First-principles data

Task: estimate the ωB97M-V/SMD//B3LYP-D4 result for the third transition state in the aqueous cleavage of the Sn-O bond of Sn(OH)3-OGa(OH)2(H2O) (a cluster model of an oxide of In, Ga, Zn or Sn, such as IGZO or ITO) by HF with H3O⁺ (3 further explicit waters, etchant at 1 mol/L, its parts already together, a path on which the metal first binds the new group; at this point: Sn-O breaks).
Answer: bond order (Wiberg) of the Sn–O linkage to the departing fragment 0.06

Q: What does ωB97M-V/SMD//B3LYP-D4 give for the first transition structure for scission of the Sn-O bond of Sn(OH)3-OSn(OH)3, a molecular model of SnO2, by the F⁻ ion in water (6 further explicit waters, etchant at 1 mol/L, a path on which the metal first binds the new group; at this point: Sn-F forms)?
A: The bond order (Wiberg) of the Sn–O linkage to the departing fragment is 0.40, the intrinsic atomic orbital (IAO) charge on the Sn center is 1.95 e, the leaving O atom charge (IAO) is -0.87 e and the Wiberg bond index of the forming Sn–F bond is 0.04.